First-principles data

Sr2Pd4Bi3 (space group No. 64) by r2SCAN meta-GGA => imaginary part of the interband dielectric function at 0.5 eV 76, imaginary part of the interband dielectric function at 0.75 eV 42, imaginary part of the interband dielectric function at 1 eV 30, imaginary part of the interband dielectric function at 1.25 eV 20, imaginary part of the interband dielectric function at 1.5 eV 19, imaginary part of the interband dielectric function at 2 eV 12
ZrPt5As (space group No. 123) by r2SCAN meta-GGA => imaginary part of the interband dielectric function at 0.5 eV 77, imaginary part of the interband dielectric function at 0.75 eV 40, imaginary part of the interband dielectric function at 1 eV 29, imaginary part of the interband dielectric function at 1.25 eV 24, imaginary part of the interband dielectric function at 1.5 eV 26, imaginary part of the interband dielectric function at 2 eV 29